Calculated properties

formula, space group, case, theory, remark, result
ordered Ba₀.₅Sr₀.₅O₂, Pmn2₁, "(100)-oriented surface, slab thickness = 10.1 Å", PBEsol, -, mean distance to the nearest neighbour 1.847 Å; distance between the film's outermost nuclei 7.710 Å; shortest distance between two atoms 1.486 Å
InGaPAs, Cm, "(010) surface, 10.2 Å film", r2SCAN, -, electron affinity 4.1 eV
K4I3Cl, Pm-3m, "neutral Cl vacancy, 32-atom cell", PBE, "doubtful: the moment doesn't fit the electron count, so bands are partly filled on this k-mesh", net spin moment of the cell 0.750 μB; largest spin moment on one atom 0.003 μB
ordered Sn₀.₇₅Ge₀.₂₅Se₂, P-3m1, "vanadium dopant on a tin site (site 1 of 2), 1/9 substitution", PBE+D3(BJ), -, substitution energy -0.5 eV
ordered Zr₀.₂₅Hf₀.₇₅O₂, Pmmm, "neutral antisite zirconium on the hafnium sublattice (site 3 of 3), 24-atom simulation cell", AM05, -, calculated widest gap near the Fermi level 3.527 eV; calculated gap between filled and empty levels 3.527 eV
copper germanium selenide (Cu₂GeSe₃), Cm, "bismuth dopant on a germanium site, 1/5 substitution", PET-OMat-S (machine-learned potential), -, substitution energy 0.4 eV
zinc(II) oxide (ZnO), -, "film with its surfaces parallel to the (10-10) planes, thickness of about 11 Å, with substitution of the outermost Zn by Mg", PBE, -, mean distance to the nearest neighbour 1.949 Å; height between the outermost atoms 9.401 Å; distance from a replaced site to the nearest atom of the rest of the film 1.895 Å
InGaAlP₃, P3m1, "(11-20)-oriented surface, slab thickness = 8.0 Å", HSE06@PBE, -, ionization energy 5.9 eV
CoMgCr₄O₈, F-43m, -, r2SCAN, not the ground state, calculated widest gap near the Fermi level 1.772 eV; calculated gap between filled and empty levels 1.772 eV
ordered PbTe₀.₅Se₀.₅, P4/mmm, -, GFN1-xTB (tight binding), -, volume 28 Å³/atom
LaRu₃SiSb, P-6m2, "(11-20)-oriented surface, slab thickness = 8.6 Å", PBEsol, -, density of states within about 0.2 eV of the Fermi level 1.070 states/eV per atom
AlBN₂, Cm, -, PBE+D3(BJ), doubtful: it includes the strain energy of another functional's geometry, formation energy -1.2 eV/atom